Calculated properties

formula	space group	system	functional	result	lab value
(11-20) trigonal NbLiO3 surface	-	d_slab = 5.2 Å	r2SCAN	calculated energy band gap 3.81 eV	bulk NbLiO3 (trigonal, R3c): band gap 4.0 eV
(100) Al2InSb3 surface	I-4m2, tetragonal	d_slab = 4.4 Å	PBEsol	E_vac − E_CBM 3.81 eV	-
GeSiO4	Cmmm, orthorhombic	Bi replacing Ge (Bi_{Ge}), sublattice concentration 1/4	HSEsol	calculated E_LUMO − E_HOMO 0.000 eV	-
Al4SnSiO10	Amm2	-	PBEsol	conduction-band effective mass 0.54 m_0	-